Within kinetic Monte Carlo on r²SCAN (VASP), oxygen on Ti(0001), after 10 L of O2 at 450 K is found to have an oxygen coverage of 0.24 ML.
a (11-24) grain boundary in Ru with O in hole 2 was studied in r²SCAN (VASP, on a learned potential's structure, cutoff ev: 450, mesh ang: 32, semicore: True), where its segregation energy per defect equals -1.36 eV.
the amorphous Ti₀.₆₂(Si,Ge)0.38 contact to Si₀.₅Ge₀.₅ with Ge replaced by P in the film (sample 1, site 9, neighbours: 9 Ti) was studied in HSE06 + spin-orbit coupling, where its segregation energy from the bulk equals -1.94 eV and its shift of the electron barrier equals -0.018 eV.
Within a tunnelling model on r²SCAN (VASP, unrelaxed), the In_Si defect coordinated to 3 Co and 4 Si at site 2 in plane 1 of Si/a-Co₀.₅₀Si₀.₅₀ junction sample 1 is found to have a log10 of the contact resistivity in Ω cm² of -9.17.
O/V(110) after exposure to 3 L of O₂ at 350 K was studied in BEEF-vdW (VASP), where its adsorption energy of the last O atoms equals -4.86 eV and its mean O adsorption energy equals -4.78 eV.
a-Ti₀.₅₀Si₀.₅₀/Si contact sample 23 with interstitial In in the film (site 1, neighbors: 4 Ti, 5 Si) was studied in HSE06 + spin-orbit coupling, where its segregation energy from the bulk equals -1.74 eV and its shift of the electron barrier equals -0.233 eV.
S substituting for Ge in an amorphous Ti₀.₅₀(Si,Ge)0.50 contact film on Si₀.₅Ge₀.₅ (sample 10, site 11, 6 Ti and 2 Si neighbors) was studied in r²SCAN, where its volume added by the dopant equals -4.75 Å³, its energy left once the dopant is taken out equals -0.0025 eV and its volume change left once the dopant is taken out, in size equals 0.44 Å³.
the Al_Si defect coordinated to 2 Ge and 2 Si at site 1 in plane 2 of Si₀.₅Ge₀.₅/a-Ti₀.₆₂(Si,Ge)0.38 junction sample 2 was studied in HSE06 + spin-orbit coupling, where its segregation energy from the bulk equals -0.86 eV and its shift of the electron barrier equals 0.138 eV.
Within r²SCAN (VASP, relaxed, repeats: 2x1x1), S hopping along Si²⁺-O-Si³⁺ at a Si(110)/SiO2 interface, model C (across 28: Si-O-Si 144°) is found to have a formation energy relative to the atom in crystalline Si of 0.49 eV.
Within HSE06 + spin-orbit coupling, substitutional Ga on Ge site 4 of plane 4, with 2 Ge and 2 Si nearest neighbors, in sample 1 of an amorphous Ti₀.₅₀(Si,Ge)0.50 contact to Si₀.₅Ge₀.₅ is found to have a segregation energy from the bulk of -0.56 eV and a shift of the electron barrier of 0.875 eV.
O₂ on Pt(111) under +2% strain, precovered with 3/8 ML O away from the pair was studied in BEEF-vdW (Quantum ESPRESSO, free layers: 2, k points: 12, layers: 4), where its O2 dissociation barrier equals 0.39 eV, its O2 dissociative adsorption energy equals -0.77 eV and its work function before O2 arrives equals 6.17 eV.
a Σ11(332) grain boundary in W with B at interstitial site 2, N at interstitial site 3 and Si at the most open substitutional site was studied in LDA (CP2K, on a learned potential's structure, grid ry: 600, mesh ang: 28, transmission mesh ang: 130), where its specific resistance equals 2.023 fΩ m².
a Σ5(210) grain boundary in Ir with C in hole 1 was studied in LDA (CP2K, unrelaxed, basis: double-ζ polarised, mesh ang: 24, reach ang: 12, transmission mesh ang: 90), where its specific resistance equals 0.537 fΩ m².
silicon contacted by amorphous Ni₀.₅₀Si₀.₅₀ (sample 4) with Sb in place of Si at site 3 of plane 3 (4 neighboring Si atoms) was studied in HSE06 + spin-orbit coupling, where its segregation energy from the bulk equals -0.83 eV and its shift of the electron barrier equals -0.824 eV.
Within the mean of r²SCAN and BEEF-vdW, oxygen on the (111) face of copper subjected to +0.5% strain is found to have a O adsorption energy at 1/4 ML of -1.57 eV, a O adsorption energy from 1/4 to 1/2 ML of -0.27 eV, a O adsorption energy from 1/2 to 1 ML of 1.15 eV, a change in work function at 1/4 ML of 0.99 eV, a upright O vibration at 1/4 ML of 461 cm⁻¹ and an energy of swapping the top two layers under oxygen of 0.00 eV/atom.
Within the mean of r²SCAN and BEEF-vdW, O/Mo(110) after exposure to 10 L of O₂ at 300 K is found to have an adsorption energy of the last O atoms of -3.62 eV and a mean O adsorption energy of -3.93 eV.